{"compound": "wurtzite AlN", "system": "Y_Al-Ca_Al, charge +1, spin 1, about Cs symmetry, nucleus: Ca with 5 N at 2.19 to 2.69 Å, part of the defect, 2.21 Å from the atom with the most spin", "method": "DFT-HSE06", "remark": "the sign means little, as η is near 1", "quadrupole coupling eQVzz/h of ⁴³Ca [MHz]": -3.96, "field-gradient asymmetry η": 0.97}
{"compound": "monoclinic Ga2O3", "system": "V_O-Ca_Ga, charge +3, spin 1, on the Ga site with 4 O at a mean 1.84 Å and the O site with 3 Ga at a mean 1.91 Å, about C1 symmetry, nucleus: Ca with 5 O at 2.09 to 2.50 Å, part of the defect, 2.37 Å from the atom with the most spin", "method": "DD-PBE0 on HSE06 geometries", "quadrupole coupling eQVzz/h of ⁴³Ca [MHz]": 2.41, "net spin on the atom (in its Voronoi cell) [electrons]": -0.007}